Relaxed structures from a DFT study of interstitial N at the threading edge (a-type) dislocation in AlN (P63mc)

They can include metastable forms and reference structures, such as a clean host or a free molecule. Learned potentials proposed many of the starting structures, and made any amorphous part.

The defect in the dipole's cell (Al340N341, charge -1), relaxed in r2SCAN:
681
Lattice="26.4386 0 -0.0002 1.6211 26.9622 -0.0001 0 0 9.9566" pbc="T T T"
Al 26.594 13.778 0.001
Al 3.066 14.016 -0.001
Al 25.07 16.413 0.008
Al 1.523 16.679 0.009
Al 4.471 16.87 0.002
Al 26.309 19.324 0.027
Al 2.849 19.51 0.012
Al 5.898 19.629 0
Al 24.172 21.889 0.04
Al 27.394 22.074 0.016
Al 4.183 22.229 0.002
Al 25.537 24.587 0.003
Al 2.426 24.756 -0.001
Al 23.508 18.96 0.054
N 8.981 9.054 1.823
N 22.192 16.228 1.841
N 19.328 16.462 1.84
N 20.93 19.122 1.758
N 18.06 19.365 1.829
N 20.31 21.865 1.8
N 18.925 0.188 1.892
N 22.195 0.165 1.901
N 15.617 0.342 1.89
N 25.5 0.27 1.906
N 2.383 0.43 1.903
N 12.294 0.541 1.893
N 5.704 0.594 1.901
N 8.998 0.652 1.898
N 20.573 2.821 1.894
N 23.812 2.838 1.899
N 0.65 2.944 1.902
N 17.329 2.892 1.892
N 3.966 3.108 1.902
N 14.035 3.056 1.894
N 7.328 3.304 1.903
N 10.682 3.278 1.899
N 19.011 5.512 1.891
N 22.191 5.481 1.893
N 25.382 5.528 1.897
N 15.808 5.624 1.895
N 2.172 5.656 1.903
N 12.531 5.834 1.903
N 5.469 5.872 1.91
N 8.985 6.242 1.933
N 20.66 8.183 1.882
N 23.725 8.187 1.887
N 17.615 8.274 1.88
N 26.778 8.286 1.89
N 3.336 8.475 1.887
N 14.626 8.451 1.878
N 11.751 8.726 1.857
N 6.205 8.761 1.861
N 19.209 10.945 1.87
N 22.191 10.881 1.875
N 25.176 10.948 1.883
N 1.682 11.135 1.888
N 16.269 11.127 1.871
N 4.585 11.382 1.88
N 13.367 11.362 1.868
N 7.484 11.62 1.862
N 10.478 11.611 1.858
N 20.715 13.602 1.857
N 23.666 13.6 1.873
N 17.803 13.804 1.861
N 26.583 13.796 1.889
N 3.053 14.035 1.889
N 14.894 14.03 1.865
N 5.983 14.239 1.879
N 11.971 14.233 1.867
N 8.979 14.306 1.871
N 25.067 16.438 1.891
N 1.52 16.696 1.898
N 16.425 16.704 1.852
N 4.466 16.884 1.89
N 13.482 16.886 1.865
N 7.466 16.981 1.882
N 10.487 16.981 1.874
N 23.535 19.045 1.915
N 26.331 19.339 1.912
N 2.861 19.517 1.9
N 15.087 19.532 1.858
N 5.902 19.63 1.891
N 12.048 19.639 1.873
N 8.977 19.672 1.883
Al 22.348 20.62 1.862
N 16.985 22.089 1.869
N 27.387 22.054 1.924
N 4.185 22.214 1.905
N 13.758 22.245 1.877
N 7.385 22.306 1.894
N 10.57 22.318 1.886
N 22.185 24.434 1.896
N 18.822 24.591 1.883
N 25.536 24.553 1.917
N 2.428 24.728 1.909
N 15.497 24.794 1.881
N 5.721 24.881 1.901
N 12.226 24.931 1.888
N 8.98 24.96 1.895
N 24.104 21.843 1.958
Al 19.435 18.274 2.399
Al 16.53 18.505 2.444
Al 18.598 21.113 2.398
Al 15.329 21.311 2.445
Al 20.476 23.623 2.422
Al 17.116 23.874 2.445
Al 18.94 1.993 2.47
Al 22.192 1.968 2.476
Al 15.655 2.14 2.469
Al 25.468 2.064 2.481
Al 2.337 2.221 2.482
Al 12.329 2.345 2.471
Al 5.675 2.396 2.479
Al 9.001 2.466 2.475
Al 20.593 4.617 2.477
Al 23.794 4.634 2.48
Al 0.583 4.735 2.483
Al 17.387 4.689 2.474
Al 14.135 4.848 2.477
Al 3.858 4.895 2.485
Al 7.228 5.099 2.499
Al 10.794 5.066 2.502
Al 19.108 7.308 2.478
Al 22.192 7.276 2.481
Al 25.282 7.323 2.485
Al 1.91 7.446 2.489
Al 16.053 7.419 2.479
Al 4.903 7.635 2.49
Al 13.062 7.604 2.482
Al 7.717 7.938 2.496
Al 10.228 7.91 2.49
Al 20.682 9.975 2.477
Al 23.701 9.978 2.483
Al 17.686 10.07 2.474
Al 26.702 10.081 2.488
Al 3.216 10.272 2.487
Al 14.739 10.253 2.473
Al 6.114 10.534 2.48
Al 11.84 10.507 2.472
Al 8.979 10.754 2.475
Al 19.209 12.732 2.467
Al 22.189 12.662 2.475
Al 25.172 12.732 2.487
Al 1.666 12.932 2.489
Al 16.284 12.929 2.465
Al 4.577 13.17 2.485
Al 13.374 13.155 2.469
Al 7.496 13.371 2.482
Al 10.46 13.364 2.477
Al 20.703 15.372 2.458
Al 23.674 15.368 2.483
Al 17.81 15.605 2.451
Al 26.58 15.587 2.496
Al 3.045 15.83 2.492
Al 14.904 15.829 2.46
Al 5.989 16.014 2.487
Al 11.963 16.01 2.471
Al 8.977 16.077 2.479
Al 22.188 17.969 2.453
Al 24.998 18.215 2.529
Al 1.426 18.493 2.502
Al 4.408 18.67 2.491
Al 13.543 18.674 2.461
Al 7.449 18.763 2.481
Al 10.506 18.764 2.472
Al 25.798 21.082 2.505
Al 2.611 21.291 2.49
Al 5.808 21.413 2.481
Al 12.145 21.423 2.463
Al 8.98 21.458 2.473
Al 23.891 23.616 2.49
Al 27.242 23.834 2.489
Al 4.107 23.998 2.483
Al 13.833 24.035 2.459
Al 7.365 24.095 2.477
Al 10.596 24.109 2.469
Al 22.177 26.256 2.466
Al 25.486 26.348 2.482
Al 18.867 26.388 2.46
Al 2.374 26.515 2.483
Al 15.543 26.59 2.462
Al 5.693 26.674 2.479
Al 12.248 26.731 2.468
Al 8.981 26.76 2.474
N 7.686 7.843 4.347
N 10.259 7.824 4.344
N 8.977 10.723 4.332
N 20.691 15.338 4.333
N 17.788 15.571 4.337
N 22.186 17.912 4.3
N 19.397 18.215 4.281
N 16.518 18.482 4.337
N 18.588 21.11 4.337
N 18.937 2.019 4.383
N 22.195 1.993 4.387
N 25.471 2.09 4.39
N 15.651 2.167 4.382
N 2.34 2.251 4.391
N 5.678 2.425 4.394
N 12.321 2.373 4.387
N 9 2.491 4.391
N 20.595 4.631 4.381
N 23.795 4.65 4.384
N 17.389 4.704 4.38
N 0.58 4.753 4.387
N 3.854 4.917 4.391
N 14.137 4.867 4.384
N 7.239 5.128 4.397
N 10.771 5.103 4.393
N 19.112 7.306 4.37
N 22.193 7.276 4.374
N 25.279 7.323 4.377
N 1.895 7.438 4.376
N 16.066 7.408 4.367
N 4.87 7.609 4.369
N 13.092 7.578 4.362
N 20.68 9.963 4.365
N 23.704 9.967 4.371
N 17.679 10.052 4.362
N 26.709 10.065 4.375
N 14.732 10.23 4.362
N 3.22 10.252 4.375
N 6.117 10.504 4.361
N 11.834 10.477 4.355
N 22.189 12.642 4.359
N 19.195 12.708 4.351
N 25.185 12.712 4.372
N 1.679 12.912 4.379
N 16.265 12.902 4.354
N 4.59 13.147 4.373
N 13.357 13.13 4.357
N 10.449 13.342 4.353
N 7.502 13.351 4.358
N 23.684 15.337 4.359
N 26.585 15.57 4.383
N 3.053 15.811 4.382
N 14.887 15.804 4.351
N 5.995 16 4.372
N 11.951 15.994 4.358
N 8.975 16.065 4.364
N 24.965 18.203 4.404
N 1.411 18.476 4.395
N 4.404 18.662 4.386
N 13.537 18.663 4.356
N 7.447 18.759 4.376
N 10.502 18.759 4.367
N 25.769 21.085 4.433
N 2.6 21.3 4.404
N 15.331 21.315 4.359
N 5.805 21.422 4.389
N 12.146 21.43 4.37
N 8.979 21.466 4.379
N 20.476 23.673 4.356
N 23.867 23.657 4.412
N 17.112 23.901 4.362
N 27.239 23.861 4.404
N 4.107 24.022 4.395
N 7.367 24.115 4.387
N 10.595 24.127 4.379
N 13.83 24.055 4.371
N 22.175 26.292 4.388
N 18.862 26.419 4.377
N 25.487 26.377 4.396
N 2.377 26.546 4.395
N 15.536 26.619 4.377
N 5.697 26.703 4.392
N 8.982 26.784 4.387
N 12.244 26.755 4.381
Al 12.544 5.839 4.939
Al 5.453 5.879 4.943
Al 8.981 6.297 4.863
Al 8.98 8.995 4.944
Al 17.79 13.784 4.949
Al 19.319 16.44 4.926
Al 16.421 16.685 4.943
Al 20.915 19.025 4.945
Al 18.089 19.339 4.921
Al 15.101 19.522 4.946
N 22.117 20.733 4.892
Al 20.339 21.875 4.95
Al 17.007 22.098 4.926
Al 13.769 22.254 4.949
Al 18.83 24.6 4.938
Al 15.503 24.81 4.947
Al 18.922 0.208 4.955
Al 22.194 0.185 4.965
Al 25.496 0.292 4.97
Al 15.618 0.361 4.952
Al 2.381 0.456 4.97
Al 5.705 0.616 4.964
Al 12.295 0.561 4.954
Al 8.998 0.67 4.958
Al 20.573 2.836 4.962
Al 17.329 2.91 4.957
Al 23.812 2.857 4.966
Al 0.647 2.966 4.967
Al 3.963 3.132 4.964
Al 14.037 3.076 4.955
Al 7.328 3.327 4.955
Al 10.682 3.303 4.951
Al 19.015 5.52 4.96
Al 22.191 5.49 4.964
Al 25.377 5.54 4.965
Al 15.819 5.632 4.954
Al 2.159 5.667 4.962
Al 20.661 8.181 4.964
Al 23.724 8.186 4.969
Al 17.619 8.266 4.962
Al 26.774 8.281 4.972
Al 14.633 8.435 4.962
Al 3.328 8.461 4.972
Al 6.209 8.725 4.961
Al 11.748 8.691 4.955
Al 19.202 10.934 4.961
Al 22.19 10.873 4.968
Al 25.18 10.938 4.975
Al 1.689 11.121 4.976
Al 16.26 11.109 4.958
Al 13.356 11.339 4.959
Al 4.596 11.361 4.972
Al 7.494 11.592 4.966
Al 10.466 11.582 4.962
Al 20.706 13.588 4.958
Al 23.669 13.588 4.974
Al 26.59 13.785 4.98
Al 3.064 14.018 4.978
Al 14.881 14.009 4.954
Al 5.994 14.221 4.973
Al 11.958 14.213 4.961
Al 8.978 14.291 4.966
Al 22.184 16.214 4.959
Al 25.052 16.428 4.994
Al 1.517 16.681 4.989
Al 4.467 16.871 4.981
Al 13.477 16.871 4.955
Al 7.467 16.972 4.972
Al 10.484 16.972 4.964
Al 23.426 19.034 5.039
Al 26.278 19.324 5.016
Al 2.834 19.509 4.992
Al 5.893 19.628 4.979
Al 12.054 19.635 4.959
Al 8.976 19.672 4.968
Al 27.352 22.067 4.995
Al 4.171 22.226 4.979
Al 7.382 22.317 4.97
Al 10.573 22.328 4.96
Al 22.173 24.461 4.961
Al 25.521 24.566 4.985
Al 2.419 24.749 4.978
Al 5.719 24.901 4.971
Al 12.228 24.947 4.955
Al 8.981 24.977 4.963
Al 24.001 21.869 5.077
N 11.75 8.725 6.835
N 6.205 8.762 6.839
N 8.981 9.054 6.802
N 19.208 10.942 6.848
N 16.266 11.123 6.849
N 13.366 11.361 6.846
N 7.484 11.62 6.84
N 10.477 11.61 6.837
N 20.711 13.596 6.835
N 17.795 13.791 6.837
N 14.891 14.027 6.844
N 11.969 14.232 6.845
N 8.978 14.306 6.849
N 22.183 16.22 6.818
N 19.302 16.429 6.809
N 16.415 16.699 6.833
N 13.477 16.885 6.843
N 20.824 19.004 6.771
N 18.025 19.355 6.805
N 15.069 19.534 6.834
N 20.213 21.865 6.817
N 16.958 22.095 6.83
N 18.923 0.189 6.872
N 22.193 0.166 6.88
N 15.615 0.343 6.867
N 25.502 0.276 6.883
N 2.384 0.431 6.881
N 12.293 0.542 6.87
N 5.704 0.594 6.879
N 8.997 0.653 6.876
N 20.572 2.821 6.872
N 23.812 2.839 6.877
N 0.651 2.946 6.879
N 17.329 2.892 6.871
N 3.967 3.109 6.88
N 14.035 3.056 6.872
N 7.328 3.305 6.881
N 10.681 3.278 6.877
N 19.011 5.512 6.869
N 22.191 5.481 6.871
N 25.382 5.529 6.876
N 15.807 5.624 6.873
N 2.172 5.657 6.881
N 12.531 5.834 6.881
N 5.469 5.872 6.888
N 8.986 6.242 6.911
N 20.66 8.182 6.861
N 23.725 8.187 6.865
N 17.615 8.272 6.858
N 26.778 8.286 6.868
N 14.625 8.449 6.855
N 3.336 8.476 6.865
N 22.191 10.88 6.853
N 25.175 10.949 6.861
N 1.681 11.137 6.866
N 4.585 11.382 6.858
N 23.664 13.6 6.851
N 26.579 13.802 6.867
N 3.051 14.037 6.867
N 5.982 14.239 6.857
N 25.052 16.45 6.871
N 1.515 16.698 6.876
N 4.463 16.884 6.868
N 7.464 16.981 6.86
N 10.484 16.981 6.852
N 23.457 19.104 6.876
N 26.314 19.347 6.891
N 2.852 19.516 6.878
N 5.899 19.629 6.869
N 12.041 19.64 6.85
N 8.973 19.672 6.86
N 24.134 21.885 6.923
N 27.394 22.059 6.893
N 4.185 22.214 6.881
N 13.75 22.248 6.852
N 7.384 22.306 6.872
N 10.567 22.319 6.863
N 22.171 24.43 6.883
N 18.813 24.593 6.853
N 25.544 24.571 6.895
N 2.429 24.73 6.886
N 15.493 24.796 6.858
N 5.721 24.881 6.879
N 12.224 24.932 6.866
N 8.979 24.961 6.873
Al 21.843 20.613 7.091
Al 18.939 1.994 7.449
Al 15.654 2.141 7.447
Al 12.329 2.346 7.449
Al 19.205 12.727 7.445
Al 16.278 12.922 7.443
Al 13.371 13.153 7.447
Al 20.692 15.365 7.434
Al 17.792 15.584 7.43
Al 14.895 15.825 7.44
Al 11.959 16.01 7.45
Al 22.171 17.958 7.438
Al 19.347 18.21 7.407
Al 16.498 18.501 7.423
Al 13.531 18.674 7.44
Al 18.515 21.109 7.386
Al 15.311 21.313 7.42
Al 12.14 21.424 7.44
Al 20.445 23.637 7.419
Al 17.107 23.876 7.421
Al 13.829 24.036 7.436
Al 10.595 24.11 7.447
Al 22.173 26.255 7.448
Al 18.862 26.39 7.437
Al 15.541 26.591 7.439
Al 12.247 26.732 7.445
Al 22.19 1.969 7.455
Al 25.47 2.067 7.459
Al 2.338 2.222 7.46
Al 5.675 2.397 7.457
Al 9.001 2.467 7.453
Al 20.593 4.617 7.455
Al 23.794 4.634 7.459
Al 0.583 4.736 7.462
Al 17.387 4.689 7.453
Al 14.134 4.848 7.455
Al 3.859 4.896 7.463
Al 7.228 5.099 7.478
Al 10.794 5.067 7.48
Al 19.108 7.308 7.456
Al 22.192 7.276 7.459
Al 25.283 7.324 7.464
Al 1.91 7.447 7.468
Al 16.053 7.418 7.457
Al 4.903 7.636 7.468
Al 13.062 7.603 7.46
Al 7.717 7.938 7.474
Al 10.227 7.91 7.468
Al 20.682 9.974 7.455
Al 23.701 9.978 7.461
Al 17.685 10.068 7.452
Al 26.702 10.081 7.466
Al 3.215 10.274 7.465
Al 14.738 10.251 7.451
Al 6.113 10.534 7.459
Al 11.838 10.507 7.45
Al 8.978 10.753 7.453
Al 22.188 12.661 7.453
Al 25.171 12.734 7.465
Al 1.663 12.935 7.467
Al 4.576 13.17 7.464
Al 7.495 13.371 7.461
Al 10.458 13.364 7.455
Al 23.668 15.368 7.462
Al 26.57 15.597 7.473
Al 3.041 15.832 7.47
Al 5.987 16.015 7.465
Al 8.975 16.077 7.458
Al 24.946 18.249 7.475
Al 1.411 18.495 7.481
Al 4.403 18.67 7.468
Al 7.446 18.763 7.459
Al 10.501 18.764 7.451
Al 25.796 21.101 7.463
Al 2.612 21.293 7.464
Al 5.807 21.413 7.458
Al 8.978 21.458 7.451
Al 23.903 23.625 7.469
Al 27.243 23.837 7.464
Al 4.107 23.998 7.46
Al 7.365 24.095 7.454
Al 25.49 26.357 7.459
Al 2.375 26.517 7.46
Al 5.693 26.674 7.456
Al 8.981 26.76 7.451
N 21.48 20.713 9.054
N 19.112 7.305 9.349
N 16.066 7.408 9.346
N 4.87 7.609 9.347
N 13.091 7.578 9.341
N 7.687 7.843 9.325
N 10.259 7.824 9.323
N 20.68 9.962 9.343
N 23.704 9.967 9.349
N 17.679 10.051 9.34
N 14.731 10.228 9.34
N 6.117 10.504 9.339
N 11.833 10.477 9.333
N 8.977 10.723 9.311
N 22.189 12.642 9.338
N 19.194 12.706 9.33
N 25.186 12.71 9.35
N 16.262 12.898 9.334
N 13.355 13.129 9.336
N 10.449 13.342 9.331
N 7.502 13.35 9.336
N 20.687 15.337 9.312
N 23.686 15.336 9.339
N 17.779 15.559 9.319
N 14.881 15.802 9.33
N 11.949 15.993 9.336
N 8.975 16.064 9.342
N 22.194 17.912 9.289
N 19.343 18.181 9.281
N 16.494 18.479 9.316
N 13.527 18.662 9.335
N 10.5 18.759 9.345
N 18.471 21.117 9.314
N 15.302 21.319 9.338
N 12.138 21.431 9.348
N 20.438 23.708 9.336
N 17.098 23.908 9.342
N 13.824 24.058 9.349
N 18.938 2.019 9.361
N 22.194 1.995 9.366
N 25.473 2.095 9.368
N 15.649 2.171 9.36
N 2.341 2.253 9.37
N 5.679 2.426 9.372
N 12.32 2.375 9.365
N 8.999 2.492 9.369
N 20.595 4.632 9.359
N 17.389 4.705 9.358
N 23.795 4.651 9.362
N 0.581 4.755 9.365
N 3.854 4.918 9.37
N 14.136 4.869 9.362
N 7.239 5.129 9.375
N 10.77 5.104 9.371
N 22.193 7.276 9.352
N 25.279 7.323 9.355
N 1.896 7.438 9.355
N 26.709 10.065 9.353
N 3.221 10.251 9.353
N 1.683 12.908 9.356
N 4.591 13.146 9.351
N 26.598 15.559 9.359
N 3.059 15.809 9.36
N 5.997 15.999 9.351
N 25.019 18.176 9.353
N 1.433 18.473 9.372
N 4.413 18.661 9.363
N 7.449 18.759 9.354
N 25.861 21.099 9.402
N 2.624 21.302 9.381
N 5.811 21.423 9.367
N 8.979 21.466 9.357
N 23.904 23.68 9.392
N 27.252 23.87 9.384
N 4.112 24.025 9.373
N 7.368 24.116 9.365
N 10.593 24.128 9.357
N 22.176 26.29 9.367
N 18.854 26.431 9.354
N 25.495 26.391 9.375
N 2.381 26.552 9.373
N 15.532 26.624 9.355
N 5.698 26.704 9.37
N 8.982 26.785 9.365
N 12.242 26.757 9.36
Al 8.981 6.297 9.841
Al 20.871 19.038 9.836
Al 18.921 0.207 9.932
Al 22.195 0.186 9.942
Al 25.501 0.299 9.949
Al 15.614 0.367 9.931
Al 2.384 0.459 9.948
Al 5.705 0.617 9.943
Al 12.293 0.563 9.932
Al 8.998 0.671 9.937
Al 20.573 2.836 9.94
Al 17.329 2.91 9.935
Al 23.812 2.857 9.944
Al 0.648 2.968 9.945
Al 3.964 3.133 9.942
Al 14.036 3.078 9.933
Al 7.328 3.328 9.933
Al 10.681 3.304 9.929
Al 19.015 5.52 9.938
Al 22.191 5.49 9.942
Al 25.377 5.54 9.944
Al 15.818 5.631 9.933
Al 2.16 5.667 9.94
Al 12.544 5.84 9.917
Al 5.453 5.88 9.922
Al 20.661 8.181 9.943
Al 23.724 8.186 9.947
Al 17.618 8.266 9.94
Al 26.774 8.28 9.95
Al 14.633 8.434 9.94
Al 6.209 8.725 9.939
Al 11.748 8.691 9.934
Al 8.98 8.995 9.923
Al 19.202 10.933 9.94
Al 22.19 10.873 9.946
Al 16.259 11.107 9.937
Al 13.355 11.339 9.937
Al 4.596 11.36 9.95
Al 7.494 11.592 9.944
Al 10.466 11.582 9.94
Al 20.706 13.588 9.936
Al 17.786 13.778 9.93
Al 14.879 14.008 9.932
Al 11.957 14.213 9.939
Al 8.978 14.291 9.944
Al 22.183 16.214 9.939
Al 19.308 16.424 9.918
Al 16.415 16.682 9.92
Al 13.475 16.87 9.934
Al 10.483 16.972 9.943
Al 18.056 19.34 9.905
Al 15.087 19.524 9.927
Al 12.049 19.636 9.938
Al 8.976 19.672 9.947
N 22.715 20.7 9.919
Al 20.189 21.888 9.859
Al 16.962 22.106 9.919
Al 7.385 22.318 9.949
Al 10.57 22.329 9.94
Al 13.756 22.257 9.93
Al 22.174 24.452 9.933
Al 18.816 24.619 9.924
Al 15.497 24.816 9.926
Al 5.721 24.903 9.949
Al 12.226 24.949 9.934
Al 8.981 24.978 9.942
Al 3.328 8.46 9.95
Al 25.181 10.937 9.953
Al 1.69 11.119 9.954
Al 23.67 13.586 9.952
Al 5.995 14.221 9.951
Al 7.468 16.972 9.951
